According to optB88-vdW//rev-vdW-DF2, AlFI2 on Al-terminated Al3Ta(110) (remark: the same calculation in rev-vdW-DF2 missed its lab check on binding energies) has a harmonic Gibbs free energy of adsorption at 10 Pa and 200 °C of -1.24 eV, a harmonic Gibbs free energy of adsorption at 10 Pa and 300 °C of -0.96 eV and a harmonic Gibbs free energy of adsorption at 10 Pa and 400 °C of -0.69 eV. At the ωB97M-V/C-PCM//B3LYP-D4 with no outer waters level, the formation of [Pd(C2H3O2)(H2O)3]⁺ from [Pd(H2O)4]²⁺ and C2H3O2⁻ with release of H2O in aqueous solution (ligand, in any protonation state: acetate) (remark: the same calculation in ωB97M-V/SMD missed its lab check) shows a common logarithm of the equilibrium binding constant at 25 °C of 22.9. According to CCSD(T)//ωB97X-D3(BJ), the gas-phase dissociative ionization e⁻ + CH2=C=CH2 → CH2C≡CH⁺ + H + 2 e⁻ (parent molecule: allene) has a thermodynamic threshold (T = 0 K) of 12.51 eV. According to PBE0-D3(BJ)//ωB97X-D3(BJ), the gas-phase dissociation GaMe2Ph → GaMePh + CH3 (remark: not checked against measurements) has a ΔE_diss(0 K) of 3.18 eV. At the scalar-relativistic r2SCAN level, a neutral K atom interacting with a neutral Ta atom in vacuum (lowest electronic state found, the interaction energy over the bare nuclei's repulsion) (remark: not checked against measurements) shows a Coulomb screening factor for atoms 0.7 Å apart of 0.0209, a Coulomb screening factor for atoms 0.8 Å apart of 0.0145 and a Coulomb screening factor for atoms 0.9 Å apart of 0.0101. At the RPBE//r2SCAN+rVV10 level, the reaction MoOCl4 → MoCl4* + O* on non-crystalline RuO2 skin on Ru(0001) carrying 3.8 OH groups per nm² (native oxide of ruthenium, modelled) (1.57 nm² cell) (remark: r2SCAN+rVV10 missed its lab check on barriers; its electronic state is in doubt; one patch of a glass that a learned potential made; the reference surface relaxed to a lower form; the surface rearranged as it relaxed) shows a ΔE‡ relative to the separated reactants of 0.53 eV. According to r2SCAN+rVV10, Sc-substituted AlN in the layered hexagonal phase, kept flat, with Sc at 33.3% cation-site occupancy (clamped to the wurtzite phase's (0001) plane at -2% biaxial strain, one quasi-random Al32Sc16N48 cell) (remark: not checked against measurements) has a unit-cell edge length a of 3.196 Å and a unit-cell dimension along the c axis of 4.584 Å. According to LAK on r2SCAN geometries, β-Ga2O3 (space group C2/m) doped with 9.5×10²⁰ cm⁻³ H substituting for 1.67% of the O (periodic array of neutral dopants, site beside 3 Ga (1 of them tetrahedral), at the undoped r2SCAN lattice, site symmetry m, no spin-orbit coupling) (remark: the same calculation in HSE06 missed its lab check; another form is close in energy, and other methods may prefer it) has a Burstein–Moss shift of the undoped host at the same electron concentration in the rigid-band approximation of 1.027 eV, a rigid-band electron optical effective mass of the undoped host at equal carrier density of 0.427 m₀ and a bare plasma energy for the same number of electrons in the rigid bands of the undoped host of 1.75 eV.